* tungstenite (WS2) (#194), Sr_W: r2SCAN+rVV10 d_min(Sr–S), q = 0 2.61 Å, displacement of Sr from the lattice site in charge state 0 0.28 Å